DFT results

orthorhombic BiGaO₃ (space group Cmc2₁), (110) surface
functional: r²SCAN
VBM depth below vacuum: 6.21 eV

SiO2 (space group Ia-3d)
functional: r²SCAN
remark: with most of the surface rearranged
area-averaged γ of the equilibrium crystal shape (ECS): 0.72 J m⁻²
dominant facet family's share of the equilibrium crystal shape (ECS) area: 100 %
equilibrium morphology flatness: 1
elongation of the Wulff polyhedron: 1
sphericity (Wulff construction): 0.81
E_form (5 nm NP): -2.885 eV atom⁻¹
experimental value: SiO2 (amorphous): mean surface energy = 0.27 J/m² (surface enthalpy)